DFT results

Within r2SCAN+rVV10, the band of the O-H stretch of hydrogen-bonded OH bonded to Si (2 modes per cell) at the reacting site before the step Hf-O-H* + HfCl4 → Hf-O-HfCl3* + HCl (earlier: HfCl4 binds at O-H and loses Cl as HCl, then H2O replaces the grafted group's Cl with OH, releasing HCl (three times)) on hydroxylated α-cristobalite SiO₂(101) (single silanols, 4.9 OH/nm²) (A_cell = 1.6 nm²) (remark: not checked against measurements) is found to have an infrared band strength per cell for out-of-plane polarisation of 450 km/mol. The band of the bend of SiH bonded to three Si (2 modes per cell) at the reacting site after the step GeH4(g) → GeH3* + H* (at two bonded surface atoms (bare Si and bare Si)) on otherwise H-terminated Si(110) (A_cell = 1.3 nm²) was studied in rev-vdW-DF2 (remark: not checked against measurements; the product may have lower forms), where its infrared band strength per cell for out-of-plane polarisation equals 1.4 km/mol. The band of the antisymmetric N-H stretch of NH2 bonded to Si (one mode per cell) at the reacting site after the step N-H* + MoF6 → N-MoF5* + HF on NH₂/NH-terminated β-Si₃N₄(0001) (6.0 NH₂ nm⁻², 6.0 NH nm⁻²) (A_cell = 1.5 nm²) was studied in r2SCAN+rVV10 (remark: not checked against measurements; the product may have lower forms), where its infrared band strength per cell for out-of-plane polarisation equals 0.3 km/mol.